Sc2Cu17 [P63/mmc]; r2SCAN; volume per atom: 12.9 Å³ per atom